DFT results

formula; case; functional; remark; ¹⁷O quadrupole coupling constant (C_Q) [MHz]
a-InGaZnO4 cooled at a rate of 3 × 10¹² K/s; "O atom (bonded to 1 Ga and 2 Zn; 3.93 Å from the defect) at an O vacancy holding two H (charge +2; as one H on metal and a hydroxyl; the missing O was bonded to 2 In and 1 Ga; nearest metals Ga at 1.9 Å, In at 2.0 Å, In at 2.3 Å, Ga at 3.3 Å and Zn at 3.6 Å)"; LAK on r2SCAN geometries; "such values missed their lab check; a learned potential made the glass"; 4.66